With HISS, we obtain for the SrAg₄Ge₂(100) surface (space group Cmmm) (11.0 Å thick) a theoretical bandgap of 0.0 eV.
Calculations on K4Cu2AsSb (space group Amm2) with DFT-HSE06 yield a theoretical bandgap of 1.7 eV.
Calculations on the tetragonal AgTaO₃(100) surface (5.5 Å thick) with DFT-PBEsol yield a theoretical bandgap of 2.3 eV.
With DFT (LDA), we obtain for the ScRhCuAl(110) surface (space group F4̄3m) (6.5 Å thick) a theoretical bandgap of 0.0 eV.
With DFT (LDA), we obtain for the LiBa₂CuP₂(112̄0) surface (space group P6̄m2) (4.3 Å thick) a theoretical bandgap of 0.5 eV.
With r2SCANh, we obtain for Cu4CoSnSiS7 (space group P1) (remark: not the ground state) a theoretical bandgap of 1.3 eV.
With DFT-HSE06, we obtain for the (11-20) surface of Hf4AuGeN2 (space group P-6m2) (4.8 Å film) a theoretical bandgap of 0.0 eV.
Calculations on the (100) surface of HfNb2Si2 (space group P4/mbm) (3.4 Å film) with HISS+SOC yield a theoretical bandgap of 0.0 eV.
With TASK, we obtain for YBiO₄ (space group I4₁/amd) a theoretical bandgap of 2.0 eV.
Calculations on a (101̄0) thin film of Na₃Sr₃Sb₂Bi (slab thickness of about 14 Å, indexed in the ordered cell, Sr atoms nearest the surface replaced with Ca) with DFT-PBEsol yield a theoretical bandgap of 0.5 eV.
With vdW-DF3-opt2, we obtain for TiNbWAl (space group F4̄3m) a theoretical bandgap of 0.0 eV.
With DFT (LDA), we obtain for the CoNbGe₂(101) surface (space group P4/nmm) (13.5 Å thick) a theoretical bandgap of 0.0 eV.
With DFT-PBEsol, we obtain for CsNiAs (space group P1̄) a theoretical bandgap of 0.0 eV.
With DFT-PBEsol, we obtain for the Cd₃ZnSe₃Te(010) surface (space group Cm) (4.3 Å thick) a theoretical bandgap of 2.3 eV.
Calculations on the MoAs(112̄0) surface (space group P6̄m2) (8.3 Å thick) with DFT-r2SCAN yield a theoretical bandgap of 0.0 eV.
With DFT-HSE06, we obtain for the ZrTa₂C₃(010) surface (space group C2/c) (4.8 Å thick) a theoretical bandgap of 0.0 eV.
With DFT-HSE06, we obtain for the (101) surface of CoCu8 (space group I4/mmm) (9.7 Å film) a theoretical bandgap of 0.0 eV.
Calculations on Y₅Sc₃As₇P (space group R3m) with DFT-r2SCAN yield a theoretical bandgap of 0.0 eV.
With DFT-HSE06, we obtain for a (100) thin film of Fe₄Pd₄Ni₅ (slab thickness of about 9 Å, indexed in the ordered cell, Fe atoms nearest the surface replaced with Pt) a theoretical bandgap of 0.0 eV.
Calculations on the SrMg₂InGe(100) surface (space group I4mm) (4.5 Å thick) with DFT (LDA) yield a theoretical bandgap of 0.0 eV.
With DFT-r2SCAN, we obtain for Mg3In2Ga (space group Cmmm) a theoretical bandgap of 0.0 eV.
Calculations on the Hf₅VRu₄(110) surface (space group P4/mmm) (9.1 Å thick) with DFT-HSE06 yield a theoretical bandgap of 0.0 eV.
With HISS, we obtain for the CaHfO₃(112̄0) surface (space group R3̄) (11.0 Å thick) a theoretical bandgap of 6.0 eV.
Calculations on Sc₅CuSe₈ (space group F4̄3m) with mBJ yield a theoretical bandgap of 1.3 eV.
With HSE12s, we obtain for the (001) surface of TlMnCl3 (space group Pnma) (14.4 Å film) a theoretical bandgap of 3.8 eV.
Calculations on the CdSn₄Te₅(110) surface (space group I4) (13.9 Å thick) with HSE12s yield a theoretical bandgap of 0.4 eV.
Calculations on Nb7Mo (space group I4/mmm) with r2SCAN+D3(BJ)-ATM yield a theoretical bandgap of 0.0 eV.
With DFT-PBEsol, we obtain for Lu₂S₃O (space group Cm) a theoretical bandgap of 2.0 eV.
Calculations on KSrBr₃ (space group Cmcm) with DFT-HSE06 yield a theoretical bandgap of 5.5 eV.
Calculations on NbMoHfTiO₈ (space group P2) with DFT-PBEsol yield a theoretical bandgap of 0.0 eV.
With mBJ, we obtain for AgInTeSe (space group I2₁2₁2₁) a theoretical bandgap of 1.0 eV.
With DFT-PBEsol, we obtain for the (100) surface of Nb4Ru5Ni (space group C2/m) (13.4 Å film) a theoretical bandgap of 0.0 eV.